DFT results

PdAuSnSb, (11-20) film, about 8 Å thick by optB88-vdW → work function Φ 4.75 eV
ordered CdS0.5Se0.5 (Pmmn), (100) face, film 9.7 angstroms in thickness by DFT (r2SCAN) → work function Φ 5.09 eV
CoMoTiV (F-43m), (110) face, film 6.3 angstroms in thickness by DFT (LDA) → work function Φ 4.87 eV
Sc3Ga, (10-10) film, about 11 Å thick, with Ti for the outermost Sc by DFT-PBEsol → work function Φ 3.71 eV